formula  system  theory  remark  result
gas-phase reaction V(NtBu)F3 → V(NtBu)F2 + F  -  ωB97M(2)//PBE0-D3(BJ)  -  bond dissociation enthalpy at 298 K 516.2 kJ/mol
the gas-phase reaction AlCl3(C2H4) → AlCl3 + C2H4  -  r2SCAN-D4//PBE0-D3(BJ)  this method missed its lab check  bond dissociation enthalpy at 298 K 56.6 kJ/mol
the gas-phase reaction SnCl(OiPr)3 → SnCl(OiPr)2 + OiPr  -  r2SCAN-D4//PBE0-D3(BJ)  not checked against measurements  bond dissociation enthalpy at 298 K 289.9 kJ/mol
the gas-phase reaction GeCl4(AsH3) → GeCl4 + AsH3  -  ωB97M(2)//PBE0-D3(BJ)  not checked against measurements; a ligand is only loosely held  bond dissociation enthalpy at 298 K 2.8 kJ/mol
gas-phase reaction TaH → Ta + H  -  PBE0-D3(BJ)  not checked against measurements; spin-orbit coupling is treated only roughly; a ground state's spin is unsure  bond dissociation enthalpy at 298 K 225.7 kJ/mol; reaction entropy at 298 K and 1 bar 82 J/(mol K)
gas-phase reaction WF6(NCMe) → WF6 + MeCN  NCMe: acetonitrile  r2SCAN-D4//PBE0-D3(BJ)  this method missed its lab check; a ligand is only loosely held  bond dissociation enthalpy at 298 K 4.7 kJ/mol
gas-phase reaction Sc(iPr)Cl2 → ScCl2 + iPr  -  ωB97M(2)//PBE0-D3(BJ)  not checked against measurements  bond dissociation enthalpy at 298 K 262.2 kJ/mol
the gas-phase reaction InMeCl2 → InMeCl + Cl  -  ωB97M(2)//PBE0-D3(BJ)  not checked against measurements  bond dissociation enthalpy at 298 K 386.2 kJ/mol
gas-phase reaction SiF2Cl2 → SiFCl2 + F  -  CCSD(T)//PBE0-D3(BJ)  -  bond dissociation enthalpy at 298 K 661.2 kJ/mol
gas-phase reaction WEt6 → WEt5 + Et  -  PBE0-D3(BJ)  -  bond dissociation enthalpy at 298 K 113.7 kJ/mol; reaction entropy at 298 K and 1 bar 244 J/(mol K)
gas-phase reaction BiCl2(OEt) → BiCl2 + OEt  -  CCSD(T)//PBE0-D3(BJ)  not checked against measurements  bond dissociation enthalpy at 298 K 263.2 kJ/mol
gas-phase reaction BI → B + I  -  CCSD(T)//PBE0-D3(BJ)  not checked against measurements  bond dissociation enthalpy at 298 K 327.2 kJ/mol
the gas-phase reaction BMe3(NHMe2) → BMe3 + HNMe2  -  CCSD(T)//PBE0-D3(BJ)  -  bond dissociation enthalpy at 298 K 85.5 kJ/mol
gas-phase reaction CoCp(CO)(PEt3) → CoCp(CO) + PEt3  -  ωB97M-V//PBE0-D3(BJ)  this method missed its lab check; unsure, as CCSD(T) disagrees  bond dissociation enthalpy at 298 K 132.3 kJ/mol; Gibbs energy of reaction at 298 K and 1 bar 70 kJ/mol; Gibbs energy of reaction at 500 K and 1 bar 26 kJ/mol; Gibbs energy of reaction at 700 K and 1 bar -17 kJ/mol
gas-phase reaction Zr(NMe2)3(NSi2H6) → Zr(NMe2)3 + NSi2H6  NSi2H6: disilylamido  CCSD(T)//PBE0-D3(BJ)  not checked against measurements  bond dissociation enthalpy at 298 K 476.5 kJ/mol
gas-phase reaction AlHI2 → AlI2 + H  -  CCSD(T)//PBE0-D3(BJ)  not checked against measurements  bond dissociation enthalpy at 298 K 336.8 kJ/mol